First-principles data

Crystal	Space group	Case	Theory	Remark	Result
monoclinic ordered Ga2Se1.5Te1.5(010) surface	Cm	8.1 Å thick layer	r2SCAN+rVV10	-	electron affinity 3.91 eV
rhombohedral Al3PtCa2	R-3m	-	r2SCAN meta-GGA	-	formation energy -0.68 eV per atom
trigonal PbRaTeO6	P312	-	r2SCAN meta-GGA	-	volume 17.3 Å³ per atom
Co2Pt2NiAl	C2/m	(010) surface, 5.5 Å film	HSE06 hybrid DFT	-	calculated band gap 0.00 eV
orthorhombic AgCuNi2Co2Al2	Cmmm	-	TM	doubtful: it includes the strain energy of another functional's geometry	energy of mixing from AlCoNiCu and AlCoNiAg in the Pmmm structure 11.63 meV/atom
tetragonal W2VGeSi5	I4mm	Ta_{V}, 1 in every 4 substituted	optPBE-vdW	doubtful: it includes the strain energy of another functional's geometry	substitution energy 0.14 eV
AsP5	-	Te_{P} (site 2 of 5) in a sheet, 1 in every 25 substituted	HSE06 hybrid DFT	doubtful	work function 4.26 eV
rhombohedral InNi3C	R-3m	N_{C}, 1 in every 7 substituted	r2SCAN+SOC	-	density of states within about 0.4 eV of the Fermi level 0.471 states/eV per atom
tetragonal Y2Sb(101) surface	P4/nmm	11.7 Å thick layer	r2SCAN meta-GGA	-	density of states within about 0.2 eV of the Fermi level 1.166 states/eV per atom
rhombohedral ZnMn2C(11-20) surface	R3m	8.4 Å thick layer	GGA-PBEsol	-	density of states within about 0.2 eV of the Fermi level 0.667 states/eV per atom; spin polarisation near the Fermi level -2.95 %; largest spin moment on one atom 2.410 μB
monoclinic Al2GaN3(010) surface	Cc	9.4 Å thick layer	HSE06 hybrid DFT	-	ionization potential 6.45 eV
orthorhombic Cu3MgO4	Cmmm	-	r2SCAN meta-GGA	doubtful: the cell's symmetry or starting geometry may have kept it from a lower structure	mean distance from Cu to its 6 nearest neighbours 2.179 Å
monoclinic Al5Ga2Ag	C2/m	Ag_{Al}^0 (site 4 of 4), 32-atom simulation cell, with respect to the elemental phases	MS0	doubtful: it includes the strain energy of another functional's geometry	formation energy -0.16 eV
tetragonal Ni2TaMg(110) surface	P4/mmm	8.7 Å thick layer	SG4	-	work function 4.12 eV
monoclinic Pd5Pt2	C2/m	-	BEEF-vdW	-	calculated band gap 0.00 eV
orthorhombic CuBa2O3	Immm	Y_{Ba}, 1 in every 10 substituted	vdW-DF2	doubtful: it includes the strain energy of another functional's geometry	substitution energy -1.87 eV
triclinic Zn2Hg2PbCdS6	P1	-	r2SCAN meta-GGA	-	hole mass (harmonic mean over directions) 0.609 m_e; energy of mixing from CdHgZnS3 and PbHgZnS3 in the C2 structure 9.368 meV/atom
pseudolyonsite (copper(II) orthovanadate)	-	P_{O} (site 2 of 4), 1 in every 16 substituted	HSE06 hybrid DFT	not the ground state	calculated gap between filled and empty levels 0.498 eV; net spin moment of the cell 3 μB; largest spin moment on one atom 0.731 μB
tetragonal CdBa2	I4/mmm	Al_{Cd}, 1 in every 9 substituted	GGA-PBEsol	-	substitution energy 0.37 eV
tetragonal SnYb2Ge2	P4/mbm	Zn_{Ge}, 1 in every 12 substituted	HSE06 hybrid DFT	doubtful	density of states within about 0.4 eV of the Fermi level 0.349 states/eV per atom
tetragonal AuKTe2(100) surface	P4/mbm	12.1 Å thick layer	SCAN+rVV10	-	electron affinity 4.26 eV
trigonal AlInSrGe2(11-20) surface	P3m1	8.7 Å thick layer	GGA-PBEsol	-	electron affinity 3.58 eV
tetragonal ZnHg2Te3(100) surface	I-4m2	6.7 Å thick layer	r2SCAN meta-GGA	-	calculated band gap 1.18 eV
hexagonal Sc3C2Sb	P63/mmc	V_{Sb}^0, 36-atom simulation cell	DFT-LDA	doubtful: the average over energy may be far from the value at the Fermi level itself, and can even change the other way	density of states within about 0.4 eV of the Fermi level 0.529 states/eV per atom